orthorhombic PdPt<sub>2</sub>B [Cmcm]
functional: DFT (r2SCAN)
elastic constant C<sub>44</sub>: 36.1 GPa
elastic constant C<sub>55</sub>: 57.7 GPa
elastic constant C<sub>66</sub>: 97.8 GPa

monoclinic Ag<sub>2</sub>PO<sub>3</sub>F [C2/c]
functional: DFT (r2SCAN)
elastic constant C<sub>11</sub>: 84.9 GPa
elastic constant C<sub>12</sub>: 61.4 GPa
elastic constant C<sub>13</sub>: 46.9 GPa
elastic constant C<sub>22</sub>: 75.1 GPa
elastic constant C<sub>23</sub>: 41.3 GPa
elastic constant C<sub>33</sub>: 61.7 GPa